Crystal & Space group & Method & net magnetic moment μ [μB per atom] \\
\hline
Nb₄N₅ & I4/m & DFT (PBE) & 0.00 \\
CsCl-type barium selenide & - & HSEsol & 0.00 \\